Calculated properties

Al2Cu5Au (space group I4/mmm) was studied in r2SCAN meta-GGA, where its ρ(300 K) equals 5.5 μΩ·cm.
Ga2Mg6N (space group Fm-3m) was studied in r2SCAN meta-GGA, where its ρ(300 K) equals 17.5 μΩ·cm.